formula	space group	functional	result
ordered Cs2S0.5Se0.5	R-3m	DFT-PBEsol	cell volume per atom 45 Å3/atom
Al3CoSc3SiGe	P-6	DFT-r2SCAN	density of states N(E) averaged over approximately EF ± 0.4 eV 0.327 states/eV per atom; Γ-point frequency of the computational cell's topmost phonon branch 389.0 1/cm; mixing energy relative to Sc3CoAl3Ge2 and Sc3CoAl3Si2 in the P-62m structure 0.014 meV atom⁻¹
Y2GeMoO8	I-4	r2SCAN+D3(BJ)	total (electronic + ionic) dielectric constant 16
CrHf2N	P-3m1	DFT-HSE06	formation energy from the elements -0.7 eV per atom